Simulation summary

r2SCAN meta-GGA gives a (110) slab of tetrataenite (FeNi) (5.2 Å thick film) a DOS near E_F (about ±0.2 eV) of 0.810 states/eV per atom, a spin polarization P close to the Fermi level of -73.91 % and a maximum site-projected spin moment of 3.165 Bohr magnetons.
TASK gives a (110) slab of CoAgAl2 in Fm-3m (4.2 Å thick film) a DOS near E_F (about ±0.2 eV) of 0.668 states/eV per atom.
DFT-LDA predicts that a free-standing 2D crystal of VCl3 in P-31m (2 layers thick) has a DOS near E_F (about ±0.2 eV) of 1.059 states/eV per atom, a spin polarization P close to the Fermi level of 100 % and a maximum site-projected spin moment of 1.822 Bohr magnetons.
r2SCAN meta-GGA predicts that a (110) thin film of TiRh2Al3 (ca. 8 Å thick, in the ordered crystal's own setting) has a DOS near E_F (about ±0.2 eV) of 0.608 states/eV per atom.
HSE12s gives Nb3TiC2Ge2 in P3m1 a DOS near E_F (about ±0.2 eV) of 0.406 states/eV per atom.
r2SCAN meta-GGA predicts that a sheet of AgBrCl in Cm (2 layers) has a DOS near E_F (about ±0.2 eV) of 0.703 states/eV per atom.
OFR2 predicts that L12 TiIr3 in Pm-3m has a DOS near E_F (about ±0.2 eV) of 0.686 states/eV per atom and a mean Fermi velocity ⟨v_F⟩ of 4.755 10⁵ m/s.
HSEsol gives a (11-20) slab of Hf3ZrBi2P2 in P3m1 (7.6 Å thick film) a DOS near E_F (about ±0.2 eV) of 0.466 states/eV per atom.